{"formula": "Ti2CN", "sg": "P4/mmm", "xc": "r2SCAN", "rms displacement at 298 K (Ti, c) [Å]": 0.053, "rms displacement at 298 K (Ti, perpendicular to c) [Å]": 0.055, "rms displacement at 298 K (C, c) [Å]": 0.056, "rms displacement at 298 K (C, perpendicular to c) [Å]": 0.057, "rms displacement at 298 K (N, c) [Å]": 0.056, "rms displacement at 298 K (N, perpendicular to c) [Å]": 0.059}